First-principles data

Task: estimate the PET-MAD-S 1.6 (machine-learned potential) result for AuAg9In2 (Cmmm, no. 65) (shear strain of +3.38% between the [001] and [010] directions).
Answer: energy relative to the unstrained cell 2.378 meV/atom and shear stress 1.239 GPa

Task: estimate the PET-MAD-S 1.6 (machine-learned potential) result for RuCS (Pmn21, no. 31) (biaxially strained by -2.4% in the (100) plane).
Answer: energy relative to the unstrained cell 25.21 meV/atom and mean in-plane stress, positive in tension -15.08 GPa